DFT results

tetragonal MnZn (P4/mmm)
functional: optB88-vdW
remark: doubtful
net spin moment: 1.4 μ_B/atom

FeCo6Ni2 (Immm)
functional: r2SCAN meta-GGA
remark: doubtful: two programs disagree under PBEsol
net spin moment: 1.7 μ_B/atom

Ba2NiP2 (I4/mmm)
functional: r2SCAN meta-GGA
net spin moment: 0.4 μ_B/atom

tetragonal Co2TaAl (P4/mmm), in the Ti2TaAl lattice
functional: DFT-LDA
net spin moment: 0.4 μ_B/atom
measured: unstrained Co2TaAl (phase not stated): saturation moment per atom = 0.375 μB (at 4.2 or 5 K)

tetragonal Rh2CoPb (I4/mmm), strained +4.5% in shear between [001] and [100]
functional: DFT (PBEsol)
net spin moment: 0.6 μ_B/atom

orthorhombic CrI2
functional: B1WC
net spin moment: 1.3 μ_B/atom

LiLu2RuO6 (C2/m)
functional: r2SCAN meta-GGA
net spin moment: 0.3 μ_B/atom

trigonal TaMo3Se6Te2 (P3m1)
functional: DFT-LDA
net spin moment: 0.0 μ_B/atom

trigonal MnCo4Pd (P3m1)
functional: DFT (PBEsol)
remark: doubtful
net spin moment: 0.9 μ_B/atom

orthorhombic Ca2Co3Ge2 (Pmma)
functional: DFT (PBE)
net spin moment: 0.5 μ_B/atom

tetragonal rutile VO2, AFM ↑↓↑↓
functional: r2SCAN meta-GGA
net spin moment: 0.0 μ_B/atom

tetragonal Ru2Co2Ni (I4mm)
functional: r2SCAN meta-GGA
remark: doubtful
net spin moment: 1.0 μ_B/atom

trigonal Mn2Pd3Ge (P-3m1), P = 6 GPa
functional: r2SCAN+rVV10
net spin moment: 1.5 μ_B/atom

orthorhombic Mn3Co2Ni7 (Pmmm), ε = -2.25% along [100], all other strain components zero
functional: DFT (PBEsol)
net spin moment: 1.1 μ_B/atom

FeCo3N (Pm-3m), +2.4% uniaxial strain along [110]
functional: HSE06 hybrid DFT
net spin moment: 1.6 μ_B/atom

tetragonal FeMnPt4Ni4 (P4mm)
functional: DFT (PBEsol)
remark: not the ground state
net spin moment: 0.9 μ_B/atom

hexagonal MnCrP2 (P6_3/mmc), in the MnWP2 lattice
functional: HSE06 hybrid DFT
net spin moment: 1.8 μ_B/atom

tetragonal MnFe2Pt2Ni5 (P4mm)
functional: r2SCAN+rVV10
net spin moment: 1.4 μ_B/atom

cubic ScIrCoGe (F-43m)
functional: DFT (PBEsol)
net spin moment: 0.3 μ_B/atom

orthorhombic Co3Zn2B2 (Cmmm), in the Co3Al2B2 lattice
functional: DFT (PBEsol)
net spin moment: 0.1 μ_B/atom

ReCl6 (P-31m), -2% biaxial strain in the (0001) plane
functional: DFT-LDA
net spin moment: 0.0 μ_B/atom

cubic Mn2Ir (Fd-3m)
functional: LDA (VWN)
net spin moment: 0.5 μ_B/atom

CsMnOsO6 (P-31m)
functional: DFT (PBEsol)
net spin moment: 0.2 μ_B/atom

tetragonal MnAl (P4/mmm)
functional: PBEsol+SOC
net spin moment: 1.1 μ_B/atom

orthorhombic MnSe (Cmcm), in the TiSe lattice
functional: DFT (PBEsol)
net spin moment: 1.8 μ_B/atom

trigonal MnTiSb2 (P-3m1), spiral magnetic structure, 120° turn angle
functional: HSE06 hybrid DFT
net spin moment: 0.0 μ_B/atom

rhombohedral CuSbF6 (R-3)
functional: HSE06+D3(BJ)
net spin moment: 0.0 μ_B/atom

orthorhombic SrYMg4Co2 (Amm2), in the SrYMg4Pt2 lattice
functional: DFT-LDA
net spin moment: 0.0 μ_B/atom

tetragonal Ni9ZnSb2 (P4/mmm)
functional: DFT (PBEsol)
net spin moment: 0.0 μ_B/atom

tetragonal CaCuFeGe2 (I-4m2), under biaxial strain of -2.4% in the (001) plane
functional: MN15-L
remark: not the ground state
net spin moment: 0.6 μ_B/atom

tetragonal MnNi6Zn (P4/mmm)
functional: DFT (PBEsol)
net spin moment: 0.6 μ_B/atom

MnGa4 (Im-3m)
functional: r2SCAN meta-GGA
remark: not the ground state
net spin moment: 0.2 μ_B/atom